Computed values

Formula, Case, Theory, Remark, "EB(O 1s) (adsorbate-free surface E_vac = 0, calibrated to one experimental line) [eV]", Oxygen 1s core-electron binding energy shift (ΔCEBE) from the same level in the substrate [eV], ΔBE_initial(O 1s) vs. substrate peak [eV], Screening component of the substrate-referenced oxygen 1s binding-energy shift [eV]
"SiO2 (amorphous, 4.1 surface OH per nm²)", "O atom (in C8H20HfO4; bonded to C and Hf, and to Si of the surface) of reacted Hf(OEt)4 (split into C6H15HfO3 (on O) and C2H5O (on Si)), at a coverage of 0.34/nm²", r2SCAN ΔSCF on r2SCAN+rVV10 geometries, "its lab check passed, but had no case like this; one small patch, and a learned potential made the glass; the surface is metastable, as it has a lower form; other products may be lower", 538.32, 0.12, 0.29, -0.17